Calculated properties

With GW (G0W0 from HSE06), we obtain for RbPbBi intermetallic (No. 186) (+1% biaxial strain parallel to (11-20)) a computed energy band gap of 0.5 eV.

With HSE06, we obtain for Hf2ZrMoN2 (Amm2) an average DOS within approximately ±0.2 eV of the Fermi level of 0.284 states/eV per atom.

Calculations on FeCo7 intermetallic (No. 225) (+2% biaxial strain parallel to (001)) with WC yield an atomic volume of 11 A^3/atom.

With LDA, we obtain for Fe3Al2Ga intermetallic (No. 164) an atomic volume of 11 A^3/atom.